Computed values

According to r²SCAN, SrNi2Si2 [Cmcm, no. 63] has a volume-specific absorption cross-section σ_abs/V of a small sphere in H₂O (400–700 nm) of 22 μm²/μm³ and a volume-specific absorption cross-section σ_abs/V of a small sphere in H₂O (700–1350 nm) of 8.0 μm²/μm³.